DFT results

At the DFT-LDA level, cubic Tl<sub>2</sub>PdCl<sub>6</sub> (Fm-3m) (remark: doubtful: it includes the strain energy of another functional's geometry) shows a formation energy of -0.87 eV/atom.
According to MS-PBEl, tetragonal NbZrAs (P4/nmm) (remark: doubtful: it includes the strain energy of another functional's geometry) has a formation energy of -0.89 eV/atom.
At the DFT (PBEsol) level, orthorhombic In<sub>2</sub>B<sub>3</sub>P<sub>5</sub> (Imm2) shows a formation energy of -0.07 eV/atom.
According to rVV10, WSnS2Se2 (P-3m1) has a formation energy of -0.31 eV/atom.
At the DFT (PBEsol) level, tetragonal Al<sub>2</sub>PAs (I-42d) shows a formation energy of -0.51 eV/atom.
According to SevenNet-0+D3(BJ) (machine-learned potential), RbScSbH (P3m1) has a formation energy of -0.46 eV/atom.
At the r2SCAN+D3(BJ) level, orthorhombic Al<sub>5</sub>P<sub>4</sub>As (Imm2) (remark: doubtful: it includes the strain energy of another functional's geometry) shows a formation energy of -0.71 eV/atom.
According to rev-vdW-DF2, cubic Co<sub>4</sub>NiTi (F-43m) (remark: doubtful: it includes the strain energy of another functional's geometry) has a formation energy of -0.12 eV/atom.
According to r2SCAN meta-GGA, Mo3Ta2NbC6 (P-3m1) has a formation energy of -0.32 eV/atom.
According to DFT (PBEsol), tetragonal MgLiNaSe<sub>2</sub> (I-4m2) has a formation energy of -1.13 eV/atom.
According to HSE06 hybrid DFT, monoclinic ZnCa<sub>2</sub>O<sub>2</sub>Br<sub>2</sub> (C2/m) has a formation energy of -2.26 eV/atom.
At the RPA@r2SCAN level, NaLi2VO4 (I-42m) shows a formation energy of -2.39 eV/atom.
At the r2SCAN+D3(BJ) level, monoclinic Mo<sub>2</sub>SSe<sub>2</sub>Te (Pm) shows a formation energy of -0.69 eV/atom.
According to AM05, rhombohedral GaTi<sub>2</sub>S (R3m) (remark: doubtful: it includes the strain energy of another functional's geometry) has a formation energy of -0.88 eV/atom.
At the rVV10 level, monoclinic SiS<sub>2</sub>F<sub>5</sub> (C2/m) shows a formation energy of -2.15 eV/atom.
At the DFT (PBEsol) level, cubic TiSr<sub>2</sub>GeO<sub>6</sub> (Fm-3m) shows a formation energy of -2.82 eV/atom.
At the TM level, monoclinic Ir<sub>2</sub>ZrSSe<sub>5</sub> (Cm) (remark: doubtful: it includes the strain energy of another functional's geometry) shows a formation energy of -0.66 eV/atom.
According to HSE06 hybrid DFT, hexagonal PdSrSb (P-6m2) (remark: doubtful: it includes the strain energy of another functional's geometry) has a formation energy of -1.04 eV/atom.
According to r2SCAN+SOC, tetragonal CuRh<sub>5</sub> (P4/mmm) has a formation energy of 0.04 eV/atom.
According to DFT-LDA, triclinic TlRbSiSe<sub>3</sub> (P1) (remark: doubtful: it includes the strain energy of another functional's geometry) has a formation energy of -0.67 eV/atom.
According to HSE06 hybrid DFT, Zr6NiGa2 (P-62m) has a formation energy of -0.45 eV/atom.
At the HSE06 hybrid DFT level, rhombohedral Pt<sub>2</sub>NaTe<sub>3</sub> (R-3m) shows a formation energy of -0.67 eV/atom.
According to DFT-LDA, orthorhombic InGaNAs (Pmn2<sub>1</sub>) has a formation energy of -0.24 eV/atom.
At the MACE-MPA-0 (machine-learned potential) level, IrRhAl2 (Fm-3m) shows a formation energy of -1.03 eV/atom.